Calculated properties

When a surface Ti atom (bonded to 5 N, and to Cl of the adsorbate; level with the adsorbate-free surface's top heavy atom) beside reacted SiH3Cl (split into SiH3 (on N and Ti) and Cl (on Ti)) on bare TiN(100) (coverage 0.86 per nm²) is calculated with r2SCAN+rVV10 (remark: other products may be lower), the shortest bond length Ti-N is 2.02 Å, the longest bond length Ti-N is 2.25 Å and the bond length Ti-Cl (to the adsorbate) is 2.45 Å.